Calculated properties

an isolated Zr atom on bare Si(100) with tilted surface dimers in p(2×2) order was studied in r2SCAN+rVV10 (remark: this method missed its lab check on metal adatoms), where its E_ads (vs. isolated atom, negative = bound) equals -6.273 eV. Within transition-state theory on HSE06-D3(BJ)//r2SCAN+rVV10, the reaction MoF6 → MoF5* + F* on wurtzite CoO(0001) with 5.7 bridging OH per nm² (a model of cobalt's native oxide) (1.40 nm² cell, gas at 10 Pa) (remark: r2SCAN+rVV10 missed its lab check on sticking probabilities; a higher saddle may lie on the way; a lower path may exist; includes a rearrangement of the surface; other bonds change too; the saddle may be that of another motion) is found to have an Arrhenius activation energy of the reaction from the adsorbed state at 250 °C of 0.39 eV and a log10 k_fwd (k_fwd in s⁻¹, adsorbed reactant) at 250 °C of 9.3.